Simulation summary

r2SCAN+rVV10 predicts that an O dangling bond (backed by one Al and one H) with Cl in place of the O near the interface of amorphous Al2O3 on monolayer WSe2 (0.8 Å deep in a-Al<sub>2</sub>O<sub>3</sub>, measured from interface 2) (remark: one site in one model; not checked against measurements) has a passivation reaction energy (negative if exothermic) exchanging atoms with Cl2 molecules and O2 molecules (Fermi level at mid-gap of monolayer WSe2) of 0.99 eV.